DFT-r2SCAN run on Sr2Ru2Ge2C (C2/m, no. 12) finished: absorption cross section per particle volume (C_abs/V) for a small sphere immersed in water, 400 to 700 nm = 16 μm²/μm³, absorption cross section per particle volume (C_abs/V) for a small sphere immersed in water, 700 to 1350 nm = 7.5 μm²/μm³
DFT-r2SCAN run on AgVO2(SeO3) (Pbcm) finished: density-of-states mass of conduction electrons = 4.5 mₑ, effective density of states for electrons at T = 300 K = 2.4e+20 cm^-3, ΔE to next CB = 0.00 eV, hole mass = 3.0 mₑ, valence band DOS mass = 7.3 mₑ, 300 K effective density of valence-band states N_V = 5e+20 cm^-3
DFT-r2SCAN run on Nb2RuAl3 (P63/mmc, no. 194) finished: B_0 = 179 GPa
DFT-r2SCAN run on Cs4U2V2O13 (Pmmn, no. 59) finished: calculated lowest direct bandgap including spin-orbit interaction = 1.89 eV